Computed values

DFT (r2SCAN) gives Rb2NaGdCl6 (P21/c) (anion: Cl, start: crystal) a reaction energy for hydrolysis to HCl of 0.20 eV per H₂O.